{"compound": "orthorhombic NbInO3", "space_group": "Pca21", "method": "the learned potential PET-MAD, at its own relaxed structure and not DFT's", "volume in a learned potential, at its own relaxed structure [Å³ per atom]": 15.01, "formation energy in a learned potential, at its own relaxed structures [eV per atom]": -2.330, "energy above rivals in a learned potential, at its own relaxed structures [meV per atom]": 22}
{"compound": "trigonal W2SnSe6", "space_group": "P312", "method": "r2SCAN+rVV10", "formation energy [eV per atom]": -0.55}
{"compound": "monoclinic Pd16Ni2B3", "space_group": "C2/m", "method": "r2SCAN", "density [g/cm³]": 10.70, "energy above competing phases [meV/atom]": 41, "cohesive energy [eV/atom]": 4.61, "states at Fermi level [per eV per atom]": 0.36}
{"compound": "cubic CdTe2", "space_group": "Pa-3", "method": "r2SCAN+rVV10", "volume [Å³ per atom]": 30.8}
{"compound": "Sr3MnO4", "space_group": "Pmn21", "method": "r2SCAN", "formation energy [eV per atom]": -2.69}
{"compound": "triclinic MoFeMn2O6", "space_group": "P1", "method": "r2SCAN+U", "bulk modulus [GPa]": 162}
{"compound": "FeBe4Al", "space_group": "F-43m", "method": "r2SCAN", "bulk modulus [GPa]": 138}
{"compound": "In21Ti19N40", "space_group": "P3", "system": "no spin", "method": "r2SCAN", "formation energy [eV per atom]": -0.88}
{"compound": "B28C3", "space_group": "P1", "method": "HSE06", "computed least direct gap [eV]": 2.16}
{"compound": "In2SnO5", "space_group": "P-1", "system": "no spin", "method": "r2SCAN+rVV10", "formation energy [eV per atom]": -1.78}
{"compound": "Ag3RhHfO5", "space_group": "Cmc21", "method": "r2SCAN", "density [g/cm³]": 8.20, "energy above competing phases [meV/atom]": 68, "cohesive energy [eV/atom]": 4.87}
{"compound": "orthorhombic SrLiAs", "space_group": "Pnma", "method": "r2SCAN+rVV10", "net magnetic moment [μB per atom]": 0.00}
{"compound": "cubic RhFe2Ta", "space_group": "F-43m", "method": "r2SCAN", "net magnetic moment [μB per atom]": 1.39}
{"compound": "orthorhombic RuNb2MgSe6", "space_group": "Pmn21", "method": "r2SCAN+rVV10", "density [g/cm³]": 6.55, "energy above competing phases [meV/atom]": 78, "cohesive energy [eV/atom]": 4.75, "states at Fermi level [per eV per atom]": 0.19}
{"compound": "Li3(B2H7)(BH4)2", "space_group": "P1", "method": "r2SCAN", "shear modulus [GPa]": 7, "Young's modulus [GPa]": 18}
{"compound": "tetragonal ordered MgSe0.6S0.4", "space_group": "I4/mmm", "method": "r2SCAN+rVV10", "net magnetic moment [μB per atom]": 0.00}
{"compound": "rhombohedral Cs4CI3", "space_group": "R-3m", "method": "diffusion Monte Carlo on cohesion (with LDA's fixed nodes, against r2SCAN)", "correction by diffusion Monte Carlo to the cohesive energy [eV per atom]": 0.12}
{"compound": "Y2TiN2", "space_group": "P21/m", "method": "r2SCAN", "largest atomic moment [μB]": 0.15, "magnetisation [T]": 0.00, "size of the spin polarisation at Fermi level [%]": 0.00}
{"compound": "trigonal Bi2Te", "space_group": "P-3m1", "method": "G₀W₀@HSE06 with spin-orbit coupling", "inversion energy by G0W0 (negative if inverted) [eV]": -0.79, "margin of the class by G0W0 [eV]": 0.02, "lasting inversion energy by G0W0 [eV]": 0.00}
{"compound": "monoclinic Al2ZnSrS5", "space_group": "P21/c", "method": "r2SCAN", "net magnetic moment [μB per atom]": 0.00}
{"compound": "(001)-oriented tetragonal MnLiP surface", "space_group": "P4/nmm", "method": "r2SCAN", "surface energy [J/m²]": 0.57}
{"compound": "orthorhombic barium zirconium selenide", "space_group": "Pnma", "system": "element: Se", "method": "r2SCAN, with a core hole", "mean Se 3d5/2 binding energy with a core hole [eV]": 52.64, "range of the Se 3d5/2 binding energies over the sites [eV]": 0.02}
{"compound": "BaHg2(AsO4)2", "space_group": "P-1", "method": "G0W0 for the filled bands (from r2SCAN, with r2SCAN's spin-orbit coupling)", "computed band gap by G0W0 [eV]": 3.03, "width of the top group of valence bands by G0W0 [eV]": 6.91, "computed excess of G0W0's gap over the width of the top valence bands [eV]": -3.89, "depth of the outer core band under the valence top by G0W0 [eV]": 10.37, "empty range above the outer core band [eV]": 1.83, "computed excess of G0W0's gap over the outer core band's depth [eV]": -7.34}
{"compound": "LaNi2P4", "space_group": "I4/mmm", "method": "PBEsol+DMFT at 600 K with a fixed double counting", "magnetic ions' share of the states at the poorer edge of the gap by DMFT, taken as 0 if there is no gap or a wide band sets it [%]": 0.00}